* reaction CH3C(CH2)CH2* → tmm* + H* on Mo/N-terminated β-Mo2N(001), tmm: trimethylenemethane: harmonic transition-state theory on rev-vdW-DF2 (remark: this method missed its lab check on barriers) log10 of the forward rate constant in s⁻¹ at 200 °C 11.2, log10 of the forward rate constant in s⁻¹ at 300 °C 11.5, log10 of the forward rate constant in s⁻¹ at 400 °C 11.6
* bare Ru(0001), reaction AlMe3 → AlMe2* + Me* (AlMe3 = trimethylaluminium) at a full inhibitor layer of aniline (bound by aniline → C6H6N* + ½ H2; 1.9 per nm²), less one molecule per cell,, 1.57 nm² cell: r²SCAN+rVV10 (remark: other bonds change too) r‡(Al–C) for the reacting atoms 3.45 Å, r‡(Al–Ru) for the reacting atoms 2.99 Å, r‡(C–Ru) for the reacting atoms 2.17 Å
* F⁻-induced Si–N bond scission in Si(NH2)(OH)2-NH2 (a cluster representing silicon nitride) in water, 3 further explicit waters, etchant at 1 mol/L, associative path: r²SCAN-D4/SMD//B3LYP-D4 (remark: this method missed its lab check) ΔG_TS4 relative to the sum of the isolated reactants (Si-N scission, T = 25 °C) 19.6 kJ mol⁻¹, Gibbs free energy of the product complex relative to the separated reactants at 25 °C -27.1 kJ mol⁻¹
* InGaZnO4 in No. 10, Mn(Ga) center, Ga and Zn ordered in rows, charge +1, spin 3/2, about Cs symmetry, nucleus: In with 6 O at 2.15 to 2.33 Å, 3.65 Å from the atom with the most spin: DD-PBE0 on HSE06 geometries (remark: the isotropic part lacks core polarization) A_iso(¹¹⁵In) 7.21 MHz, anisotropic ¹¹⁵In hyperfine interaction constant b (A∥ = a + 2b) 0.97 MHz
* monoclinic HfO2, V(O) center, on the O site with 3 Hf neighbours at a mean 2.08 Å, net spin 1 μB at charge +1 and 0 μB at charge 0, in a metastable form at charge 0: HSE (remark: the host also self-traps holes; such values missed their lab check) emission FWHM at 0 K for hole capture in charge state 0 0.48 eV
* low-cristobalite SiO2(101) (single-silanol coverage: 4.9 nm⁻²), gain peak (mostly the O-H stretch of weakly hydrogen-bonded OH bonded to Si; the highest in wavenumber of 4 such) in the infrared difference spectrum (after less before, reacting groups only, field normal to the surface, 20 cm-1 line width) of the step O-H* + MoOCl4 → O-MoOCl3* + HCl, 1.6 nm² cell: r²SCAN+rVV10 (remark: such values missed their lab check in r2SCAN+rVV10; the product may have lower forms) harmonic wavenumber 3789 cm^-1
* gas-phase reaction Ga(NiPr2)3 → GaH(NiPr2)2 + iPrN=CMe2: ωB97M-V//PBE0-D3(BJ) (remark: not checked against measurements) ΔH‡_298K for a single step 150.6 kJ mol⁻¹, single-step barrier height in Gibbs free energy at 298 K and 1 bar 156 kJ mol⁻¹, single-step barrier height in Gibbs free energy at 500 K and 1 bar 158 kJ mol⁻¹, single-step barrier height in Gibbs free energy at 700 K and 1 bar 160 kJ mol⁻¹
* near-interface oxygen interstitial in a-Al2O3/bixbyite-In2O3(001), 1.9 Å into the amorphous Al2O3 from interface 2, bonded to 2 Al + 1 In at charge +2, bonded to 4 Al at charge -2, Fermi level at the VBM of bixbyite In2O3, against O2 molecules: HSE (remark: one site in one model; the defect moves or rebonds away from this site; its depth differs with its charge; not checked against measurements) ΔHf (q = +1) 0.21 eV, ΔHf (q = -1) 3.82 eV
* MoP in No. 187, free-standing (0001) nanofilm (thickness 0.8 nm), 5 atomic layers, both faces P-terminated: PBEsol + non-self-consistent spin-orbit coupling on rescaled r²SCAN geometries density of states at the Fermi level 1.08 states/(eV atom)
* the reaction MoCl5(g) + 5/2 HCOOH(g) → Mo(s) + 5/2 CO2(g) + 5 HCl(g): rev-vdW-DF2 (remark: this method missed its lab check, putting depositions too far uphill) reaction energy (electronic) 0.71 eV, ΔrG at 200 °C, pi = 1 bar for every gas -2.08 eV, ΔrG at 300 °C, pi = 1 bar for every gas -2.57 eV, ΔrG at 400 °C, pi = 1 bar for every gas -3.05 eV
* tetragonal (P42/nmc) ZrO2 co-doped with 6.25 at.% Gd and 6.25 at.% Nb (cation basis), stress-free, one quasi-random Zr28Gd2Nb2O64 cell: r²SCAN+rVV10 cell volume per cation 33.89 Å^3
* nucleophilic attack by F⁻(aq) on the SiON model cluster Si(OSiH3)2(OH)-NHSiH3 with rupture of the Si–N bond, 3 further explicit waters, etchant at 1 mol/L, associative path: PBE0-D3(BJ)/SMD//B3LYP-D4 (remark: this method missed its lab check) free energy of adduct intermediate IM3 with respect to the isolated reactants at 25 °C 46.3 kJ mol⁻¹, Gibbs free energy of the product complex relative to the separated reactants at 25 °C 6.8 kJ mol⁻¹
* non-crystalline Si3N4 with 4.3 surface NH2 and 4.3 surface NH per square nanometer, Si2H6 adsorbed, 1.16 nm² cell: optB88-vdW//r²SCAN+rVV10 (remark: not checked against measurements; one patch of a glass that a learned potential made; the slab has a lower form) molecular adsorption energy (negative if bound) -0.60 eV
* AlN(10-10), with one F on each top Al and one H on each top N, after adsorbing 6.5 HF per nm², 0.93 nm² cell: r²SCAN+rVV10 (remark: a rebuilt layer, which a real surface needn't reach; from a provisional projection) arithmetic mean of the F-Al ICOHP over added F atoms bonded to 2 Al -5.12 eV, average F–Al ICOBI of added F atoms coordinated to 2 Al 0.38
* bare (100) face of TiN, bis(ethylcyclopentadienyl)ruthenium adsorbed, 1.16 nm² cell: transition-state theory on rev-vdW-DF2//r²SCAN+rVV10 (remark: not checked against measurements; its electronic state is in doubt) Arrhenius activation energy Ea,des for desorption of the intact molecule, T = 250 °C 0.78 eV, log10 of the rate constant for non-dissociative desorption in s⁻¹ at 150 °C 8.6, log10 of the rate constant for non-dissociative desorption in s⁻¹ at 250 °C 10.4, log10 of the rate constant for non-dissociative desorption in s⁻¹ at 350 °C 11.6, log10 of the rate constant for non-dissociative desorption in s⁻¹ at 450 °C 12.4
* amorphous In-Ga-Zn oxide (In:Ga:Zn = 1:3:2), Zn atom (neighbours O at 1.91, 1.98 and 2.05 Å; H at 1.65 Å; nearest metal Ga at 3.03 Å; 1.65 Å from the defect) at interstitial H (charge -1; as H on metal; nearest metals Zn at 1.7 Å, Zn at 1.7 Å, Zn at 2.4 Å, Zn at 3.1 Å and In at 3.1 Å): HSE06 ΔSCF on r²SCAN geometries (remark: not checked against measurements; a learned potential made the glass; usually not the lowest form at this charge; without the cell's charged background, about 0.2 eV higher per unit of positive charge) Zn 2p core-level shift (CLS) from the mean Zn binding energy in the pristine film -0.23 eV